DFT (r2SCAN) predicts that Ni2AgGa (P4/mmm) has a volume-specific absorption cross-section σ_abs/V of a small sphere in H₂O (400–700 nm) of 18 μm²/μm³ and a volume-specific absorption cross-section σ_abs/V of a small sphere in H₂O (700–1350 nm) of 4.0 μm²/μm³.